Task: estimate the r2SCAN meta-GGA result for a C vacancy near the interface of SiO2 on the polar faces of 4H-SiC (model 3) (0.7 Å into the 4H-SiC from interface 2, the C face, (000-1), of 4H-SiC against SiO2, at a site bonded to 4 Si) (remark: one site in one model; one charge is only metastable; the same calculation in HSE06 missed its lab check).
Answer: -1/-2 trap level above the valence band edge of 4H-SiC 2.63 eV